Calculated properties

harmonic transition-state theory on r2SCAN+rVV10//rev-vdW-DF2 gives the Langmuir–Hinshelwood step NH* + O* → OH* + N* on Si-terminated CoSi$_2$(111) (remark: the same calculation in rev-vdW-DF2 missed its lab check on barriers) a 200 °C forward rate constant per site at unit coverages, log10(k/s⁻¹) of 6.6, a 300 °C forward rate constant per site at unit coverages, log10(k/s⁻¹) of 7.7 and a 400 °C forward rate constant per site at unit coverages, log10(k/s⁻¹) of 8.5. r2SCAN+rVV10//rev-vdW-DF2 predicts that CH$_3$CH(CH$_2$)CH$_3$ ligand dissociation on Al/Sc-terminated Al$_3$Sc(111) (Al(CH$_3$CH(CH$_2$)CH$_3$)Cl* → AlCl* + CH$_3$CH(CH$_2$)CH$_3$*) (remark: this method puts whole depositions too far uphill) has a ΔE$_r$ (each adsorbed species calculated separately) of 0.32 eV. TASK predicts that near-interfacial H_i defect in an a-Al$_2$O$_3$/a-InGa$_3$Zn$_2$O$_8$ stack (distance to interface 1 = 0.6 Å, in a-InGa$_3$Zn$_2$O$_8$, CN(O) = 1 at q = +1, CN(Zn) = 1 at q = -1) (remark: one site in one model; its depth differs with its charge; the same calculation in HSE06 missed its lab check) has an effective Hubbard correlation energy U of the defect at charge 0 of -4.13 eV. rev-vdW-DF2//r2SCAN+rVV10 gives the removal of one surface atom as GaCl3(g) on OH-terminated β-Ga$_2$O$_3$(010) (5.8 terminal and 5.8 bridging groups per nm²) after exchange of 8.7 OH groups per nm² for chlorine (1.37 nm² surface cell) (remark: not checked against measurements; a rebuilt layer, which a real surface needn't reach; an upper bound) an energy required for removal at the least strongly held site found, any ligands being taken from the surface of 1.28 eV. ωB97X-D3(BJ) gives the gas-phase protolysis MoCl5 + CH3CH(CH3)OH → Mo(CH3CH(CH3)O)Cl4 + HCl an activation entropy at 298 K and 1 bar relative to the separated reactants on the doublet surface of -186.5 J/(mol K) and a ΔZPE‡ (doublet, relative to separated reactants) of -10.4 kJ mol⁻¹. RPBE//rev-vdW-DF2 gives AlH$_2$(CH$_3$) adspecies on the Al termination of RuAl(100) (remark: the same calculation in rev-vdW-DF2 missed its lab check) an adsorbate binding energy (negative = attractive) of -1.92 eV and a formation energy relative to Al(s), CH$_4$(g) and H$_2$(g) of -0.37 eV. ωB97M-V//ωB97X-D3(BJ) gives gaseous ZrMeF⁺ (cation of: fluoro(methyl)zirconium) a 2S+1 (ground state) of 2. r2SCAN on r2SCAN+rVV10 geometries predicts that an F atom (bonded to B; one of 3 alike) of gaseous boron trifluoride (BF3) (isolated molecule) has a F Bader charge (ground state) of -0.82 e and a Bader charge on F in the core-hole state, including the charge of the hole of 0.03 e. RPBE//rev-vdW-DF2 gives W(CH$_3$)Cl$_4$* → WCl$_4$* + CH$_3$* on W(110) a barrier height from the adsorbed reactant to the transition state of 0.53 eV. r2SCAN on HSE06 geometries gives the O-vacancy pair (OC–VC) in diamond (carbon) (net charge 0, S = 1 spin state, roughly trigonal (C_3v)) (remark: such values missed their lab check; not corrected for spin contamination) an axial ZFS D$_{SS}$ from the spin-spin interaction alone of 3396 MHz and a magnitude of the zero-field splitting parameter E (spin-spin contribution only) of 0.00 MHz. optB88-vdW//rev-vdW-DF2 gives the reaction cyclo[CH2CH2CH2CHCHCH]* → chd* + H* on Si-terminated Mo3Si(110) (chd: 1,3-cyclohexadiene) (remark: not checked against measurements) a ΔE$_r$ (each adsorbed species calculated separately) of 0.52 eV. DFT (PBEsol) gives Ga on the Cu site (GaCu) in copper dialuminide (CuAl$_2$) (No. 140) (remark: not checked against measurements) an E$_f$ − E$_f$,min for Ga sites, Cu-rich limit bounded by zero native defect formation energy of 1.09 eV, an E$_f$ − E$_f$,min for Ga sites, Al-rich limit bounded by zero native defect formation energy of 0.00 eV and a defect formation energy relative to the lowest-energy Ga site, with chemical potentials halfway between their extremes of 0.42 eV. r2SCAN+rVV10 predicts that Cu(111) + 6.1 N/nm² (adsorbed on the bare surface) (0.66 nm² surface cell) (remark: a rebuilt layer, which a real surface needn't reach; from a provisional projection) has a ⟨ICOHP⟩ of N–Cu bonds, added N bound to 5 Cu of -2.53 eV and an ICOBI bond index of the N–Cu bonds, averaged over added N with Cu coordination number 5 of 0.32. r2SCAN+rVV10 gives a 6-atom Fe cluster on the bare m-HfO$_2$($\bar{1}$11) surface (energetically preferred 3D or upright adsorption geometry) a shortest intracluster Fe–Fe distance of 2.30 Å, a d$_{min}$(O_surf) of 1.91 Å, a Bader net charge on the supported cluster (positive = electron-deficient) of 0.82 e, a cluster-projected net spin moment, Hirshfeld scheme of 18.3 μB and a binding energy of the cluster to the surface, relative to the free cluster in the same frozen geometry (positive if bound) of 7.38 eV. r2SCAN+rVV10 predicts that Sn(NMe2)4 adsorbed on Ge(100)-(2×1), with one Cl on each dimer atom (coverage 0.78 per nm², reacted: split into SnC6H18N3Cl (with Cl from the surface, unbound) and C2H6N (on Ge), 1 Sn-N bond opened) (remark: not checked against measurements; other products may be lower) has a reactive adsorption energy from the gas (negative if exothermic) of -1.25 eV. PBE0-D3(BJ)//ωB97X-D3(BJ) predicts that the dipolar dissociation (DD) channel e⁻ + C$_2$F$_5$CH=CH$_2$ → F⁻ + [CH$_2$CHCF$_2$CF$_2$]⁺ + e⁻ (gas phase) (parent molecule: 3,3,4,4,4-pentafluoro-1-butene) (remark: not checked against measurements) has an E$_{th}$ (thermochemical, 0 K) of 10.28 eV. rev-vdW-DF2 gives the decomposition of *CHC to *CH and *C on N-modified Ru(0001) (N adatom coverage 3.9 nm⁻²) (surface cell area 1.02 nm²) (remark: not checked against measurements; the layer rearranges into a higher form than its reference, and a lower one may exist; the search may have missed a lower arrangement of the layer) a ΔE$_r$ (each adsorbed species calculated separately) of 0.33 eV. DFT (r2SCAN) predicts that the Σ27 (115)[1-10] symmetric tilt grain boundary in rock-salt MgO (remark: not checked against measurements) has a γ$_{GB}$ of 2.255 J m⁻² and a boundary excess volume V$_{xs}$ per unit area of 1.39 Å. rev-vdW-DF2//r2SCAN+rVV10 gives the reaction MoO2Cl2 → MoO2Cl* + Cl* (dissociative adsorption) on bare TiN(100) surface (1.16 nm² surface cell) (remark: r2SCAN+rVV10 missed its lab check on barriers) a transition-state energy relative to the adsorbed state of 0.86 eV, an apparent barrier referenced to separated reactants of -3.29 eV and a reverse activation energy of 0.23 eV. LAK gives thallium monotelluride (TlTe) (No. 140) (crystal structure from r2SCAN) (remark: without dispersion, so weakly bound layers or chains may lie too far apart) a (ρ₀λ)_a, constant mean free path of 143 ×10⁻¹⁶ Ω m², a product of bulk resistivity and electron mean free path for current along c, with constant mean free path of 25.6 ×10⁻¹⁶ Ω m² and a resistivity-mean free path product ρλ in the constant-λ approximation (from the orientationally averaged conductivity) of 56.5 ×10⁻¹⁶ Ω m². PBE0-D3(BJ) predicts that the gas-phase reaction PdMe2(cod) → PdMe(cod) + Me (cod: 1,5-cyclooctadiene) (remark: not checked against measurements) has a bond dissociation enthalpy at 298 K of 230.9 kJ mol⁻¹ and a reaction entropy at 298 K and 1 bar of 179 J/(mol K). DFT (r2SCAN) gives an O atom (bonded to 2 In and 1 Zn; 3.68 Å from the defect) at interstitial H (charge +1; as a hydroxyl; nearest metals Zn at 2.4 Å, Zn at 2.5 Å, In at 2.6 Å, In at 2.7 Å and In at 2.9 Å) in amorphous In-Zn-O with In:Zn = 2:1 (remark: such values missed their lab check; a learned potential made the glass) a C_Q(¹⁷O) of 4.74 MHz and an EFG tensor asymmetry of 0.85. rev-vdW-DF2//r2SCAN+rVV10 gives the reaction Ru(EtCp)(NC4H4) → C11H12NRu* + H* (by C-H scission; Ru(EtCp)(NC4H4) = (ethylcyclopentadienyl)(pyrrolyl)ruthenium) on clean Mo(110) (1.12 nm² supercell) (remark: r2SCAN+rVV10 missed its lab check on barriers; the adsorbed molecule has a nearly broken bond) a ΔE‡ (from the adsorbed state) of 0.55 eV. DFT-LDA gives perovskite CaTiO$_3$ (1 V_Ca + 2 H_i, 8-f.u. supercell) (most stable configuration found, fully relaxed, P1 symmetry, pseudocubic a ≤ b ≤ c, clamped single-domain values at 0 K) (remark: the same calculation in r2SCAN+rVV10 missed its lab check; the cell is polar, so this may be a frozen ferroelectric's response; r2SCAN+rVV10 overestimates undoped CaTiO3's permittivity) a dielectric constant along b between fields of ±1 MV/cm of 134, an induced polarization along b at 1 MV/cm (stiffer sense) of 9.41 μC cm⁻², a W$_{st}$ (1 MV/cm, E ∥ b, stiffer sense) of 4.28 J/cm³, a ΔP$_b$ from 0 to 1 MV/cm (E ∥ b, softer sense) of 14.10 μC cm⁻² and an energy stored per unit volume in a 1 MV/cm field along the softer of the ±b directions of 6.80 J/cm³.